DFT results

Within PBEsol, CuAsS (P-3m1) (-2.4% biaxial strain in the (10-10) plane) is found to have a density of states within about 0.2 eV of the Fermi energy of 0.250 states/eV per atom, a ΔE vs. the undeformed cell of 7.489 meV per atom and a half-trace of the in-plane stress tensor (compression negative) of -2.937 GPa.
ordered In0.25Al0.75P (#115) (P = 2 GPa) was studied in r2SCAN, where its computed minimum vertical band gap equals 1.865 eV.
Within SevenNet-l3i5 (machine-learned potential), Ni2AgCuIn2 (#156) (-3% biaxial strain in (11-20), no Poisson relaxation) is found to have a ΔE vs. the undeformed cell of 22.42 meV per atom and a half-trace of the in-plane stress tensor (compression negative) of -8.303 GPa.
Within PET-MAD-S 1.6 (machine-learned potential), Pb2Sn2HgS5 (#8) is found to have an atomic volume of 25.9 Å³/atom.
Ti4AuCu (P4/mmm) was studied in PBEsol, where its density of states within about 0.2 eV of the Fermi energy equals 0.586 states/eV per atom, its Hill-averaged shear modulus GH equals 53.85 GPa, its isotropic Young's modulus in the Voigt–Reuss–Hill (VRH) scheme equals 143.5 GPa, its elastic modulus C11 equals 212.8 GPa, its elastic modulus C12 equals 78.01 GPa and its elastic modulus C13 equals 131.5 GPa.
LiAuH2 (R-3m) (+3% uniaxial strain along [0001]) was studied in B1WC, where its computed E_gap equals 1.05 eV.
Within HSE06, Al3NPAs (#44) (biaxial ε∥ = -3%, (001) plane) is found to have a computed minimum vertical band gap of 0.743 eV.
Within PBEsol, VH4O2Br2 (#12) (remark: not the ground state) is found to have an average nearest-neighbor distance around Br (CN = 2) of 2.292 Å.
KLaIn2Br6 (#146) was studied in PET-OMat-S (machine-learned potential), where its Hill-averaged shear modulus GH equals 3.14 GPa, its isotropic Young's modulus in the Voigt–Reuss–Hill (VRH) scheme equals 8.60 GPa, its elastic modulus C11 equals 17.31 GPa, its elastic modulus C12 equals 12.01 GPa, its elastic modulus C13 equals 8.45 GPa and its elastic modulus C33 equals 11.66 GPa.
Within HLE17, CdAlSbSe (R3m) is found to have a conduction-band effective mass of 0.13 m_e.
Within r²SCAN+rVV10, MnNiIrPt (Pmmm) is found to have an atomic volume of 13.2 Å³/atom.
FeNbO4 (#30) was studied in r2SCAN (remark: not the ground state), where its magnetic moment per atom equals 0.83 μ_B/atom.